Computed values

transition-state theory on optB88-vdW//r²SCAN+rVV10 (no better than guessing on published processes) predicts that the initial uptake of tricarbonyl(trimethylenemethane)ruthenium after the inhibitor butanal (100 Pa; a full layer wherever it stays) on clean Ru(0001) vs. amorphous SiO2 with 4.1 OH/nm² (precursor partial pressure 10 Pa) (remark: r2SCAN+rVV10 missed its lab check on sticking probabilities; first steps on ideal surfaces, not a film's selectivity; one patch of a glass that a learned potential made; the limits are for a further step that takes 1 s or no time; the reference surface relaxed to a lower form; the slab has a lower form; this approach missed its lab check on selectivity; uptake on Ru(0001) may be too high) has a lower limit of log10 of the uptake rate on Ru(0001) over that on SiO2 (250 °C) of -3.9, a lower limit of log10 of the uptake rate on Ru(0001) over that on SiO2 (350 °C) of -3.2, a upper limit of log10 of the uptake rate on Ru(0001) over that on SiO2 (250 °C) of -1.7 and a upper limit of log10 of the uptake rate on Ru(0001) over that on SiO2 (350 °C) of 0.7.